Computed values

Crystal & Symmetry & System & Theory & Remark & Result & experimental value \\
\hline
Hf$_3$S$_4$Se$_2$ & Cm & - & r2SCAN+D3(BJ) & - & crystal density 6.487 g cm⁻³; average nearest-neighbor distance ⟨d$_{NN}$⟩ 2.564 Å; lattice parameter a 19.05 Å; lattice parameter b 3.673 Å; c lattice constant 6.010 Å; angle β between the conventional lattice vectors a and c 90.11 ° & - \\
β-NaFeO2-type ZnGeN$_2$ & - & [100] axis strained uniaxially by -2% & HSE06 hybrid DFT & - & calculated E$_g$ (direct) 3.231 eV & unstrained ZnGeN2 (orthorhombic, Pna21): band gap 3.3 eV (direct) \\
Ba3Sr2SnS6 & C2 & - & HSE06 hybrid DFT & - & calculated electronic band gap 2.66 eV & - \\
intermetallic Ta$_2$W$_2$Mo & I4mm & - & EAM (force field) & - & c$_{44}$ 117.5 GPa; ν$_H$ 0.309; aggregate compressional wave velocity V$_P$ 4.832 km/s; v$_t$ (polycrystal) 2.542 km/s; elastic Debye temperature θ$_D$ 331.9 K & - \\
Bi$_4$Te$_4$SeS & P2/m & - & r2SCAN meta-GGA & - & effective mass of electrons 0.11 m_e & - \\
Sc$_2$GeSe & C2/m & - & GGA-PBEsol & - & near-Fermi-level density of states (DOS, window half-width ≈ 0.4 eV) 0.289 states/eV per atom & - \\
strontium scandium aluminum oxide (Sr$_2$ScAlO$_6$) & Fm$\bar{3}$m & - & GGA-PBEsol & - & V/N 12.1 Å³ per atom & - \\
intermetallic W$_2$IrCu & Cmmm & - & rSCAN & - & near-Fermi-level density of states (DOS, window half-width ≈ 0.2 eV) 0.583 states/eV per atom & - \\
K2AgOBr & P4/mmm, tetragonal & - & DD-RSH-CAM & - & calculated electronic band gap 4.05 eV & - \\
Pd$_5$GeSi$_4$ & P4/mmm & with the lattice vectors of Ru$_5$GeSi$_4$ & r2SCAN meta-GGA & - & average nearest-neighbor distance ⟨d$_{NN}$⟩ 2.519 Å; mean radius of the first coordination shell around the palladium site 2.640 Å & - \\
RbNaTeBr6 & P312 & - & DFT-LDA & doubtful: it relaxed to a cell whose proportions differ from the given one's by over 8% & V/N 34.8 Å³ per atom & - \\
LaAuCu4 & F-43m & - & r2SCAN meta-GGA & - & lattice parameter a 7.239 Å; crystal density 10.33 g cm⁻³; average nearest-neighbor distance ⟨d$_{NN}$⟩ 2.679 Å & - \\
RbOsF6 & R-3m & - & HSE06 hybrid DFT & - & crystal density 4.579 g cm⁻³; average nearest-neighbor distance ⟨d$_{NN}$⟩ 2.024 Å; lattice parameter a 7.875 Å; c lattice constant 7.893 Å; average of the 6 shortest interatomic distances from the Os site 1.879 Å & - \\
Li$_3$PS$_4$ & I$\bar{4}$2m & with the lattice vectors of Li$_3$PSe$_4$ & HISS & - & calculated electronic band gap 4.48 eV & - \\
LuIr4Au & F-43m & - & HSE06 hybrid DFT & - & V/N 16.7 Å³ per atom & - \\
intermetallic CuIn$_2$SnBi & P3m1 & with the lattice vectors of AuIn$_2$SnBi & HSE06 hybrid DFT & - & near-Fermi-level density of states (DOS, window half-width ≈ 0.2 eV) 0.424 states/eV per atom & - \\
intermetallic SrYCd$_4$ & I$\bar{4}$m2 & - & SevenNet-0 (machine-learned potential) & - & V/N 29.1 Å³ per atom & - \\
intermetallic MgNbNi$_2$ & P4/mmm & - & PET-OMat-S (machine-learned potential) & - & shear modulus (VRH average) 47.98 GPa; Young's modulus E in the Hill approximation 126.5 GPa; c$_{11}$ 166.1 GPa; c$_{12}$ 69.55 GPa; c$_{13}$ 107.5 GPa; c$_{33}$ 148.9 GPa & - \\
Ga$_4$CN$_2$O & I$\bar{4}$2m & - & HSE06 hybrid DFT & - & calculated E$_g$ (direct) 2.854 eV & - \\
barium zirconium arsenide (BaZrAs$_2$) & P6$_3$/mmc & - & PET-OMat-S (machine-learned potential) & - & lowest zone-center optical phonon frequency (negative if imaginary) 56.12 cm^-1 & - \\
strontium magnesium antimonide (Sr$_2$MgSb$_2$) & Cmc2$_1$ & [001] axis strained uniaxially by -1.6% & r2SCAN+SOC & - & calculated E$_g$ (direct) 1.280 eV & - \\
MgYPdCu & F-43m & - & GGA-PBEsol & - & lowest zone-center optical phonon frequency (negative if imaginary) 79.78 cm^-1; λ 0.670; mean free path of electrons at room temperature 4.614 nm & - \\
intermetallic Sc$_6$CuAuIn$_4$ & I4/mmm & - & SG4 & - & heat of formation -0.51 eV/atom & - \\
barium lanthanum niobium oxide (Ba$_2$LaNbO$_6$) & R$\bar{3}$ & under biaxial strain of -1.6% in the (0001) plane & GAM & - & calculated electronic band gap 3.31 eV & - \\
scandium indium aluminum nitride (ScIn$_3$AlN$_5$) & R3m & [1$\bar{1}$00] axis strained uniaxially by +1% & r2SCAN meta-GGA & - & V/N 14.4 Å³ per atom & - \\
MgZn3TeS2Se & Amm2 & - & GGA-PBEsol & - & directionally averaged hole effective mass (harmonic mean) 0.371 m_e; shear modulus (VRH average) 24.00 GPa; Young's modulus E in the Hill approximation 63.31 GPa; maximum phonon frequency at Γ (simulation cell) 371.2 cm^-1; alloy formation enthalpy from the Amm2 parent compounds MgZn$_3$S$_3$Se and MgZn$_3$Te$_3$Se 56.72 meV atom⁻¹; ν$_H$ 0.319 & - \\
In$_2$SbSe & P4/mmm & with the lattice vectors of In$_2$SbTe & PET-OMAD-S (machine-learned potential) & without LO-TO splitting & top zone-centre optical mode 128 cm^-1 & - \\
Ir2SbAsTe2 & Pm & - & HISS & - & alloy formation enthalpy from the Pmn21 parent compounds IrAsTe and IrSbTe 27.21 meV atom⁻¹ & - \\
intermetallic TiTaMg$_2$ & P4/mmm & - & SCAN+rVV10 & - & net magnetization 0.33 μ_B/atom & - \\
intermetallic Mo$_2$Al & P$\bar{3}$m1 & - & HSE06 hybrid DFT & - & lowest zone-center optical phonon frequency (negative if imaginary) 197.6 cm^-1 & - \\
HgSn & Pm-3m & - & vdW-DF3-opt2 & without LO-TO splitting & top zone-centre optical mode 72 cm^-1 & - \\
HfZr$_3$CN$_3$ & Pm$\bar{3}$m & - & HSE06 hybrid DFT & - & near-Fermi-level density of states (DOS, window half-width ≈ 0.2 eV) 0.222 states/eV per atom & - \\